Computed values

crystal  system  functional  remark  result
a free-standing (111) film of 4 cation layers cut from monoclinic (P21/c) HfO2  bare  r2SCAN+rVV10  not checked against measurements  γ_surf (mean of both faces) 1.73 J m⁻²; relative energy ΔE referenced to monoclinic P21/c bulk 656.4 meV per cation; unsigned vacuum potential jump ΔV_vac between opposite faces 0.00 eV
gaseous Mn(OAc)2  -  ωB97M-V//PBE0-D3(BJ)  -  ground-state spin multiplicity 6
gaseous Rh(CO)3  name: tricarbonylrhodium  ωB97M-V//ωB97X-D3(BJ)  -  E(cation//cation) − E(cation//neutral) -0.45 eV; E(anion//anion) − E(anion//neutral) -0.58 eV
bond scission in SiHCH3* to give CH3* and SiH* on ZrSi2(021) with Si termination (axis convention c < a < b)  -  r2SCAN+rVV10//rev-vdW-DF2  not checked against measurements  reaction energy with each species adsorbed separately -0.50 eV
otherwise H-covered Si(001)-2×1  reaction SiH2Cl* + H* → SiH2* + HCl(g) (elimination from an adsorbed fragment; the group's Cl leaves with the other site's H, and its Si atom bonds to that site) at the two atoms of one dimer (Si-SiH2Cl and Si-H), 2.36 nm² cell  transition-state theory on ωB97M-V//r2SCAN+rVV10 with a CCSD(T) cluster correction  not checked against measurements  log10 of the rate constant in s⁻¹ from the start of the path at 400 °C -8.9; log10 of the rate constant in s⁻¹ from the start of the path at 600 °C -3.9; log10 of the rate constant in s⁻¹ from the start of the path at 800 °C -0.7; log10 of the rate constant in s⁻¹ from the start of the path at 1000 °C 1.5
short-circuited W(110)/Pca2_1-Hf0.5Zr0.5O2(001)/W(110) heterostructure  8 cation planes thick, ordered alloy, bcc W strained to fit the film, abrupt single-domain model, polarization counted from cubic fluorite, with 1/6 O added for each outermost cation at its top interface, polarized toward the top interface, planes counted from the interface that the polarization points away from  r2SCAN+rVV10  not checked against measurements  layer-resolved out-of-plane cation–anion polar shift (cation layer 2) 0.29 Å; layer-resolved out-of-plane cation–anion polar shift (cation layer 3) 0.30 Å; layer-resolved out-of-plane cation–anion polar shift (cation layer 4) 0.31 Å; layer-resolved out-of-plane cation–anion polar shift (cation layer 5) 0.31 Å; layer-resolved out-of-plane cation–anion polar shift (cation layer 6) 0.31 Å; layer-resolved out-of-plane cation–anion polar shift (cation layer 7) 0.31 Å
an extra Cu atom in hydrogenated amorphous carbon (a-C:H) with 36% H  Fermi level at mid-gap  DD-PBE0 on r2SCAN geometries  not checked against measurements; the glass is a bond-switching model  charge state with the lowest formation energy 0.00 e
amorphous InGaZnO4 (cooled at 270 K/ps)  In atom (neighbours O at 2.06, 2.12, 2.15 and 2.16 Å; nearest metal Zn at 2.82 Å; 2.1 Å from the defect) at an O vacancy holding one H (charge 0; as H on metal; the missing O was bonded to 1 In, 1 Ga and 1 Zn; nearest metals Zn at 1.7 Å, In at 2.1 Å, Ga at 2.5 Å, Zn at 3.2 Å and Zn at 3.5 Å)  LAK on r2SCAN geometries  a learned potential made the glass; this form is never the stable one in HSE06  s-orbital spin population in the atom's PAW sphere 0.036 electrons; atomic p spin population (PAW sphere) 0.047 electrons; d-orbital spin population in the atom's PAW sphere 0.021 electrons